First-principles data

Q: What does PBE give for rock-salt nickel monohydride (compare: elements)?
A: The PBE-optimized volume is 6.45 Å³/atom and the formation energy ΔE<sub>f</sub> at the Perdew–Burke–Ernzerhof level is -0.032 eV/atom.
Measurements on NiH (Fm-3m) find a formation enthalpy of -4.4 kJ/mol.

Task: estimate the r²SCAN+rVV10 result for BaIr<sub>2</sub>As<sub>2</sub> in I4/mmm.
Answer: signed spin polarisation of the current (majority +, minority −) 0.0 %, rms Fermi velocity 5.18 10⁵ m/s, ħω_p (minimum over directions) 4.13 eV, electron mean free path–resistivity product λρ_0 15.5 10⁻¹⁶ Ω m², ρλ along the best axis 14.6 10⁻¹⁶ Ω m² and worst-axis ρλ product 15.9 10⁻¹⁶ Ω m²

Task: estimate the r²SCAN+rVV10 result for Pa<sub>2</sub>SnO<sub>6</sub> in P-31m.
Answer: m*<sub>DOS</sub>,e 4.67 m_e, lightest principal electron mass 3.33 m_e, maximum directional electron effective mass 3.74 m_e, vertical energy gap from the conduction band edge to the next band up 0.63 eV, hole DOS mass 1.50 m_e and smallest principal effective mass of holes 0.67 m_e

Q: What does r²SCAN+D4 give for Mo2AsTeSe3 in P-3m1?
A: The effective mass of electrons is 0.88 m_e.

Task: estimate the r²SCAN+rVV10 result for CaBe2Cl6 in C2/c.
Answer: static k value 5.4

Task: estimate the r²SCAN+rVV10 result for disodium trititanate in P2<sub>1</sub>/m.
Answer: magnetization M 0.00 μB per atom

Task: estimate the PBEsol, harmonic result for LaC6 in R-3m (element: La).
Answer: softest optical mode frequency at q = 0 in GGA-PBEsol (negative if unstable) 106 cm-1, PBEsol maximum zone-center phonon frequency without the nonanalytic term 1533 cm-1, PBEsol frequency of the softest cell-doubling mode (negative values denote imaginary modes) 45 cm-1, GGA-PBEsol frequency of the leading phonon instability (negative, 0 if absent) 0 cm-1, maximum lattice vibrational frequency at the PBEsol level 1539 cm-1 and PBEsol mean phonon frequency ⟨ω⟩ 750 cm-1

Q: What does r²SCAN+rVV10 give for CuI in P4/nmm?
A: The ρ is 6.06 g/cc, the formation energy ΔE<sub>cp</sub> relative to the most competing phases is 27 meV atom⁻¹ and the cohesive energy (E<sub>coh</sub>) is 2.96 eV/atom.
Experiment gives CuI (F-43m) a cohesive energy of 2.66 eV per atom (heats of formation). Experiment gives CuI (marshite, sphalerite type, F-43m) a density of 5.71 g/cm³ (299 K, X-ray diffraction).

Q: What does HSE06 give for Na<sub>2</sub>Mg(PO<sub>4</sub>)F in Pbcn?
A: The calculated min. direct gap is 6.78 eV.

Task: estimate the r²SCAN, of the electrons alone, at long wavelengths result for niobium(V) oxynitride in I4<sub>1</sub>md.
Answer: optical birefringence 0.113 and index of refraction (n) 2.831

Task: estimate the r²SCAN+rVV10 with independent particles and HSE06's gap result for HgIn<sub>2</sub>Se<sub>2</sub> in P-6m2.
Answer: high-frequency dielectric constant ε<sub>∞</sub> in the independent-particle approximation 7.75, polarization-dependent absorption edge shift 1.20 eV, photovoltaic efficiency limit for an absorber thickness of 500 nm 28.4 % and optical absorption coefficient α at 589 nm 2.79 per μm

Task: estimate the r²SCAN+rVV10 result for Hg2P2Se6 in P-1.
Answer: ρ 5.82 g/cc, formation energy ΔE<sub>cp</sub> relative to the most competing phases 11 meV atom⁻¹ and cohesive energy (E<sub>coh</sub>) 2.64 eV/atom
When Hg2P2Se6 (monoclinic, C2/c) is measured, the density is 6.05 g/cm³ (directly measured, not X-ray).

Q: What does r²SCAN+rVV10 give for antimonyl bromide in Pbcm?
A: The volume per atom is 23.6 Å³/atom.

Q: What does r2SCAN give for Zr2CdC in P63/mmc?
A: The phonon-limited resistivity at 300 K along the most conductive direction (r2SCAN) is 20.32 μΩ·cm, the resistivity ratio of the least conductive to the most conductive direction at the r2SCAN level is 5.91, the ρ<sub>ph</sub>(77 K) from Ziman's formula with r2SCAN is 4.69 μΩ·cm, the temperature coefficient of the phonon-limited resistivity at 300 K in r2SCAN is 0.38 % per K, the Drude relaxation time at 300 K (r2SCAN) is 11.1 fs and the r2SCAN plasma frequency is 3.96 eV.

Q: What does r2SCAN give for Sr4Al6WO16 in I-4?
A: The static k value is 7.9.

Q: What does r²SCAN+U give for La2CuFeO6 in I4/m?
A: The magnetization M is 0.30 μB per atom.